{"compound": "Zn2SiO4-I", "method": "r²SCANh", "formation energy [eV/atom]": -2.30, "lab value": "formation enthalpy = -1636.8 kJ/mol, or -2.4235 eV/atom (phenakite type)"}
{"compound": "Zr8O2N3", "space_group": "C2/m", "method": "DFT-r2SCAN", "bulk modulus [GPa]": 186}
{"compound": "ordered Mg0.75Zn0.25Se", "space_group": "Pmn21", "system": "neutral zinc monovacancy, Zn-rich", "method": "DFT-r2SCAN", "formation energy [eV]": 4.37}
{"compound": "YGe2", "space_group": "Cmmm", "method": "DFT-r2SCAN", "formation energy [eV/atom]": -0.65}
{"compound": "SrPbLa8Si6O26", "space_group": "P3", "method": "an optimally tuned hybrid with spin-orbit coupling", "theoretical band gap [eV]": 6.24}
{"compound": "AgCuIn2Te4", "space_group": "I-42m", "method": "r²SCAN+rVV10", "shear modulus [GPa]": 17, "Young's modulus [GPa]": 46}
{"compound": "Cs4MgCl6", "space_group": "R-3c", "method": "r²SCAN+rVV10", "volume [Å³/atom]": 34.3}
{"compound": "Mn5B3(1 0 5) slab", "space_group": "I4/mcm", "method": "DFT-r2SCAN", "surface energy [J/m2]": 2.55}
{"compound": "LaIrGeO", "space_group": "P4/nmm", "method": "DFT-r2SCAN", "share of the equilibrium shape on {001} [%]": 2.1}
{"compound": "La3LuSe6", "space_group": "Pnnm", "system": "(210) surface", "method": "DFT-r2SCAN", "remark": "may be polar", "surface energy [J/m2]": 0.75}
{"compound": "Sr3Au4Ga4", "space_group": "Immm", "method": "DFT-r2SCAN", "shear modulus [GPa]": 21, "Young's modulus [GPa]": 56}
{"compound": "Ag2CdSiSeS3", "space_group": "Pmn21", "method": "r²SCAN+rVV10", "bulk modulus [GPa]": 60}
{"compound": "CaV3O6", "space_group": "P42/nmc", "method": "r²SCAN+U", "density [g/cm³]": 4.61, "energy above competing phases [meV/atom]": 44, "states at Fermi level [per eV per atom]": 0.14}
{"compound": "SiPN3(0 1 0) slab", "space_group": "Cc", "method": "DFT-r2SCAN", "ionization potential [eV]": 6.74}
{"compound": "Ca16OsSi7O32", "space_group": "Cm", "method": "DFT-r2SCAN", "magnetic moment [μB/atom]": 0.07}
{"compound": "Ca2TiPt7As3", "space_group": "I-4m2", "system": "(001) surface", "method": "the study of adsorption in HSE06+D4 (starting from r²SCAN's structures)", "adsorption energy of CO by HSE06+D4 [eV]": -1.93}
{"compound": "Mn3FeS6", "space_group": "R-3", "method": "r²SCAN+rVV10", "formation energy [eV/atom]": -0.81}
{"compound": "Sc6Se5", "space_group": "C2/m", "method": "r²SCAN+rVV10", "shear modulus [GPa]": 39, "Young's modulus [GPa]": 101}
{"compound": "Bi3InO6", "space_group": "Cmc21", "method": "r²SCAN+rVV10", "theoretical band gap [eV]": 2.47}
{"compound": "Cu2CdTiSeS3", "space_group": "Cm", "method": "DD-r²SCANH with spin-orbit coupling", "theoretical band gap [eV]": 1.44}
{"compound": "Ag2BeSiS4", "space_group": "I-42m", "method": "DFT-r2SCAN", "volume [Å³/atom]": 19.1}
{"compound": "Sr7RhRu8F48", "space_group": "P1", "method": "DFT-r2SCAN", "formation energy [eV/atom]": -2.72}
{"compound": "Ir2Al", "space_group": "Pnma", "method": "DFT-r2SCAN", "energy of the cheapest swap of two unlike atoms [eV]": 1.01}
{"compound": "ZrTiMo", "space_group": "I4mm", "method": "DFT-r2SCAN", "remark": "the magnetic order is undecided", "largest atomic moment [μB]": 0.34, "magnetisation [T]": 0.14, "size of the spin polarisation at Fermi level [%]": 14, "lead of parallel spins over the best other order [meV per magnetic atom]": 4}
{"compound": "AgMg2InSe4", "space_group": "Cm", "method": "G0W0 with spin-orbit coupling", "theoretical band gap [eV]": 1.40}
{"compound": "CaSnSiO5", "space_group": "C2/c", "system": "(100) surface", "method": "DFT-r2SCAN", "ionization potential [eV]": 6.67}
{"compound": "SrMn2Sb2", "space_group": "P-3m1", "method": "r²SCAN+rVV10", "shear modulus [GPa]": 27, "Young's modulus [GPa]": 69}
{"compound": "Cu2BeSiTe4", "space_group": "I-4", "system": "neutral silicon monovacancy", "method": "r²SCAN+rVV10", "change of the net moment by a vacancy [μB]": 0.00}
{"compound": "KBaNbS4(0 0 1) slab", "space_group": "Pnma", "method": "band alignment in G0W0 (on r²SCAN's bands)", "remark": "about 0.5 eV more on a face of like energy", "ionisation energy by G0W0 at the most stable face [eV]": 5.89, "electron affinity by G0W0 [eV]": 2.30}
{"compound": "MgHg2", "space_group": "I4/mmm", "system": "(101) surface", "method": "DFT-PBEsol", "surface energy [J/m2]": 0.69}
{"compound": "AlSe", "space_group": "P63/mmc", "method": "HSE06+D3", "magnetic moment [μB/atom]": 0.00}
{"compound": "Rb7Na4Ce4SnF24", "space_group": "P1", "method": "r²SCAN+U", "remark": "the magnetic order is undecided", "magnetic moment [μB/atom]": 0.07}